First-principles data

## Pt5Cu(1 1 0) slab [No. 123], 5.8 Å slab
DFT (PBEsol) results
surface energy γ: 2.24 J/m2

## Mo3ReS6Se2 [Pmm2], neutral Se interstitial, 24-atom cell
r²SCAN+D3(BJ) results
remark: doubtful: the cells may differ in a second way, such as a distortion that only some of them made, so their differences needn't come from the stated change
average DOS within approximately ±0.4 eV of the Fermi level: 0.180 states/eV per atom

## Ca2Ag4ZnGa3 [P-4m2], neutral Ag vacancy (site 3 of 3), 30-atom cell
r2SCAN meta-GGA results
average DOS within approximately ±0.4 eV of the Fermi level: 0.446 states/eV per atom

## TaRuO4 [No. 109]
HSE06 hybrid DFT results
remark: doubtful
calculated band gap: 1.45 eV

## CdMgZnS3 [No. 6]
DFT (PBEsol) results
me*: 0.18 mₑ

## TcSi [P213], neutral Tc vacancy, 32-atom cell
OFR2 results
average DOS within approximately ±0.4 eV of the Fermi level: 0.692 states/eV per atom

## CoPt3Ni3 [No. 8]
DFT (PBEsol) results
net magnetization: 0.66 Bohr magnetons per atom

## SrPt2InSb(0 1 0) slab [No. 11], 9.0 Å slab
TM results
remark: doubtful: it includes the strain energy of another functional's geometry
surface energy γ: 0.99 J/m2

## HCdOF, (010)-oriented slab, around 11 Å in thickness, indices relative to the ordered structure's axes, outermost F exchanged for Br
PBEsol+D3(BJ) results
electron affinity χ: 5.13 eV

## NiCu2 [No. 164], neutral interstitial B atom, 27-atom simulation cell
r²SCAN+rVV10 results
average DOS within approximately ±0.4 eV of the Fermi level: 0.562 states/eV per atom

## Yb2H2BrCl [No. 99]
HSE06 hybrid DFT results
remark: doubtful: two programs disagree under PBEsol
calculated band gap: 2.74 eV

## Ti4InSnC2 [No. 187], neutral Ti antisite on the In site, 32-atom simulation cell
DFT (PBEsol) results
average DOS within approximately ±0.4 eV of the Fermi level: 0.554 states/eV per atom

## P2S7 [No. 2]
MGGAC results
calculated maximum gap around the Fermi energy: 2.669 eV
calculated electronic gap between occupied and empty levels: 2.669 eV

## NbMnNiAl [No. 216]
r2SCAN meta-GGA results
average DOS within approximately ±0.4 eV of the Fermi level: 0.724 states/eV per atom

## Pt2Cu13(0 0 1) slab [No. 2], 10.9 Å slab
r²SCAN+SOC results
average DOS within approximately ±0.2 eV of the Fermi level: 0.326 states/eV per atom

## AgInBi(0 0 1) slab [No. 71], 5.9 Å slab
HISS results
remark: doubtful: it includes the strain energy of another functional's geometry
surface energy γ: 0.62 J/m2

## Ca2RhNi3Sb4 [No. 115], neutral Sb antisite on the Ca site, 30-atom simulation cell
DFT (PBEsol) results
average DOS within approximately ±0.4 eV of the Fermi level: 0.564 states/eV per atom

## CaAg2SnS4 [No. 121]
DD-RSH-CAM results
calculated maximum gap around the Fermi energy: 2.677 eV
calculated electronic gap between occupied and empty levels: 2.677 eV

## Hf4Sb2AsP(11-20) slab [No. 164], 7.6 Å slab
DFT (PBEsol) results
work function φ: 4.16 eV

## In5GaP6 [No. 6]
DFT (PBEsol) results
average volume per atom: 24.5 Å³/atom

## demicheleite-(Cl) (BiSCl), neutral missing Bi atom, 24-atom simulation cell
rev-vdW-DF2 results
net μ_spin per cell: 1 Bohr magnetons
max. atomic spin moment ms: 0.181 Bohr magnetons

## GaSiO3 [P-31m], (10-11) surface, 10.1 Å film
DFT-LDA results
calculated band gap: 3.11 eV

## MgNi5, (010)-oriented slab, thickness ~11 Å, Pt replacing the outermost Ni atoms
DFT (PBEsol) results
work function φ: 5.44 eV

## Mn2AlGa5 [No. 21]
r2SCAN meta-GGA results
average distance d_avg from Ga to the 12 nearest atoms: 2.784 Å

## La2Pd4GaAs3 [No. 21], Pd-site Ag (site 3 of 3), 1 of 12 replaced
DFT (PBEsol) results
average DOS within approximately ±0.4 eV of the Fermi level: 0.460 states/eV per atom

## Zr7CrN8 [No. 166], neutral Cr antisite on the Zr site (site 1 of 4), 48-atom cell, chemical potentials of the pure elements
PET-OMat-S (machine-learned potential) results
E_form: 3.41 eV

## Ba3MnN3(0001) slab [No. 176], 5.4 Å slab
PBEsol+DMFT results
largest local d moment surviving at long times in the paramagnet: 0.928 Bohr magnetons
largest unscreened (instantaneous) d-shell local moment: 1.905 Bohr magnetons
quasi-particle mass in units of the bare band mass: 1.606

## MoO3 [No. 129]
PET-OMAD-S (machine-learned potential) results
bulk modulus K: 105 GPa

## Y4PdGa12 [No. 229]
r2SCAN meta-GGA results
average DOS within approximately ±0.4 eV of the Fermi level: 0.249 states/eV per atom

## Sc4RhAu2Ag(11-20) slab [No. 166], 7.1 Å slab
DFT (PBEsol) results
work function φ: 3.60 eV

## HfTiAl4 [No. 216], Al-site Ga, 1 of 32 replaced
DFT-LDA results
average DOS within approximately ±0.4 eV of the Fermi level: 0.441 states/eV per atom

## Zr2Ni2Sn(1 0 0) slab [No. 136], 7.0 Å slab
SOGGA results
average DOS within approximately ±0.2 eV of the Fermi level: 0.884 states/eV per atom